formula & case & method & remark & result \\
\hline
Si(100)-(2×1), with one H on each dimer atom & etch step (*Si)2(*SiH)SnH + HCl(g) → (*Si)(*SiH)SnHCl + *SiH (HCl breaking the Sn-Si back bond; Sn in place of the reacting Si atom), 1.18 nm² cell & rev-vdW-DF2//r²SCAN+rVV10 & not checked against measurements & reactant adsorption energy (negative if bound) -0.19 eV; product energy relative to the separated reactants -0.11 eV \\
OH-terminated SiO2(101) (α-cristobalite, single silanols, 4.9 OH nm⁻²) & etch step (*NH)SiF(CH3)2 + H2O(g) → *NH2 + SiF(CH3)2(OH)(g) (H2O breaking the last Si-N back bond), cell area 1.63 nm² & HSE06-D3(BJ)//r²SCAN+rVV10 & not checked against measurements & reactant adsorption energy (negative if bound) -0.53 eV; reaction energy from separated reactants to separated products 0.03 eV; reaction energy before product desorption (relative to isolated reactants) -0.63 eV; desorption energy of the gas-phase product 0.66 eV \\
β-Si3N4(0001) terminated with 6.0 NH2 and 6.0 NH groups per nm² & reaction Fe(CO)5 → Fe(CO)4* + CO (neutral ligand's displacement), 1.50 nm² supercell & HSE06-D3(BJ)//r²SCAN+rVV10 & not checked against measurements & adsorption energy before reaction (negative if bound) -0.49 eV; reaction energy from separated reactants to separated products 0.42 eV; ΔE_rxn from the separated reactants to the separated products, at the most favourable site found 0.26 eV; energy of the adsorbed products relative to the separated reactants, before desorption 0.39 eV; desorption energy of the gaseous product 0.03 eV \\
Ge(111) surface with each topmost Ge atom bonded to one H atom & etch step (*Ge)GeF3 + HF(g) → *GeH + GeF4(g) (HF breaking the last Ge-Ge back bond), cell area 1.25 nm² & HSE06-D3(BJ)//r²SCAN+rVV10 & not checked against measurements & reactant adsorption energy (negative if bound) -0.32 eV; reaction energy from separated reactants to separated products 0.68 eV; reaction energy before product desorption (relative to isolated reactants) 0.50 eV; desorption energy of the gas-phase product 0.19 eV \\
bare a-Al2O3 & etch step Cl2(g) → Cl (on 1 Al) + Cl (on 1 O), with the surface's Al-O formed (Cl2 breaking its Cl-Cl bond), cell area 1.11 nm² & rev-vdW-DF2//r²SCAN+rVV10 & not checked against measurements; one patch of a glass that a learned potential made & reactant adsorption energy (negative if bound) -0.66 eV; product energy relative to the separated reactants -0.19 eV \\
GaAs (111)A (clean, 2x2 reconstruction) & reaction Sb(CH3)3(g) → Sb(CH3)2* + CH3* (dissociative adsorption; Sb(CH3)2 goes to the Ga atom and CH3 to the As atom) at two bonded surface atoms (bare Ga and bare As), 1.66 nm² supercell & rev-vdW-DF2//r²SCAN+rVV10 & not checked against measurements & adsorption energy before reaction (negative if bound) -0.65 eV; reaction energy from separated reactants to product -0.05 eV \\